First-principles data

Calculations on KNiPu2S4 [Cmcm] with DFT-r2SCAN yield a total magnetic moment per atom of 1.12 μB/atom. With r²SCAN+rVV10, we obtain for Y3InO [P1] a number of electrons in occupied 2p states per O atom of 4.8 and an O 2p-band center vs. EF (occupied states) of -5.84 eV. Calculations on NaLiMgCl4 [Imma] with r²SCAN shifted to the HSE06 gap yield a refractive index in the long-wavelength limit of 1.63, an ion-clamped dielectric constant of 2.65, a n(589 nm) of 1.65, a Δn(λ → ∞) of 0.008, a Δn(589 nm) of 0.008 and an Abbe number Vd of 51. Calculations on Sc5P4Se [I4/m] with DFT-r2SCAN yield a minimum scandium–phosphorus bond distance d_min of 2.61 Å and a minimum scandium–selenium bond distance d_min of 2.67 Å. Calculations on Ti4GaPN2 [P-6m2] with DFT-r2SCAN yield an ε′(633 nm) of 5.5 and an ε2 at 633 nm of 23. With DFT-r2SCAN, we obtain for CaCuP2O7 [P21/c] a conduction-band density-of-states effective mass of 23 m_e, a Nc at 300 K of 2.8e+21 cm^-3, an E(next same-spin CB) − E(lowest CB) of 0.02 eV, an effective mass (holes) of 6.0 m_e, a m*_DOS,h of 9.1 m_e and a NV (300 K) of 6.8e+20 cm^-3. With DFT-r2SCAN, we obtain for Ba3Au4Ge2 [C2/m] a volume per atom of 28.4 Å^3/atom. Calculations on C32H28N2O6S2 [P-1] with r²SCAN+rVV10 yield a conduction-band density-of-states effective mass of 7.8 m_e, a Nc at 300 K of 5.5e+20 cm^-3, an energy of the next conduction band above the lowest one of 0.09 eV, an effective mass (holes) of 5.1 m_e, a m*_DOS,h of 6.3 m_e and a NV (300 K) of 4e+20 cm^-3. Calculations on Y2RhAs [Amm2] with DFT-r2SCAN yield an electric field gradient Vzz at Rh of 8.08 ×10²¹ V/m², a η of the EFG at Rh of 0.20, an electric field gradient Vzz at As of -6.89 ×10²¹ V/m², a η of the EFG at As of 0.16, an absolute value of eQV_zz/h at the arsenic nucleus of 51.8 MHz and a max. NQR freq. (As) of 26.0 MHz. Calculations on Y3Mg3PtCu2 [P-62m] with DFT-r2SCAN yield a G of 18.9 GPa, an elastic modulus of 52.0 GPa, a Poisson's ratio (μ) of 0.37, a calculated density of 5.70 g/cm3, a bulk modulus B of 69.3 GPa and a universal elastic anisotropy (AU) of 0.65. With r²SCAN+rVV10, we obtain for Rb4PdAs2S8 [P-1] a C44 of 8.3 GPa, a C55 of 4.6 GPa, a C66 of 7.6 GPa, a C14 of 0.7 GPa, a C15 of 0.1 GPa and a C16 of -2.1 GPa. Calculations on Ti4AuZnN2 [P-6m2] with DFT-r2SCAN (remark: metallic, and in good metals electrons carry most of the heat) yield a bulk modulus divided by modulus of rigidity of 1.79, a longitudinal sound velocity vL of 6.23 km/s, a shear wave velocity of 3.53 km/s, a Debye sound velocity vD of 3.92 km/s, a characteristic Debye temperature Θ of 495 K and a minimum lattice thermal conductivity of 1.3 W/(m K). Calculations on C19H19NS [P21] with r²SCAN+rVV10 yield an effective mass of holes in the b direction of 6.1 m_e and a hole effective mass along the a axis of 18 m_e. With DFT-r2SCAN, we obtain for Co3Ir7 [C2/m] a C44 of 215 GPa, a C55 of 139 GPa, a C66 of 216 GPa, a C15 of 37.9 GPa, a C25 of 4.2 GPa and a C35 of -41.1 GPa. Calculations on LaCuIn5 [P4/mmm] with DFT-r2SCAN yield a volume per atom of 24.5 Å^3/atom. With DFT-r2SCAN, we obtain for Y8Ge3AsS4 [R-3m] an imaginary part of the dielectric constant due to interband transitions at 3 eV of 8.2 and an imaginary part of the dielectric constant due to interband transitions at 5 eV of 7.1.